DFT results

InGaN2 (Pmc21); r2SCAN meta-GGA; mean linear thermal expansion at 300 K: 4.1 ppm/K; mean linear thermal expansion from 300 to 1000 K: 5.5 ppm/K; fully quasi harmonic thermal expansion at 300 K: 4.2 ppm/K; mean Gruneisen parameter at 300 K: 0.86; thermal pressure at 300 K: 2.0 MPa/K; zero point swelling: 0.65 % of volume